Simulation summary

1. BiBrCdO₂ (space group I4mm): r²SCAN+D3 net spin moment 0.00 Bohr magnetons per atom
2. Al₃MgN₅Zr (space group R3m): DFT (r2SCAN) net spin moment 0.00 Bohr magnetons per atom
3. N₂Sr₂Zn (space group I4/mmm): DFT (r2SCAN) net spin moment 0.00 Bohr magnetons per atom
4. Ag2Cd (space group Cmcm): DFT (r2SCAN) net spin moment 0.00 Bohr magnetons per atom
5. AuC₃N₃Zn (space group Ima2): DFT (r2SCAN) net spin moment 0.00 Bohr magnetons per atom
6. AsNb₆Sn (space group Pm-3): r²SCAN+rVV10 net spin moment 0.00 Bohr magnetons per atom
7. Re3Al (space group P63/mmc): DFT (r2SCAN) net spin moment 0.00 Bohr magnetons per atom
8. O₆ScTaTi (space group P4₂nm): DFT (r2SCAN) net spin moment 0.00 Bohr magnetons per atom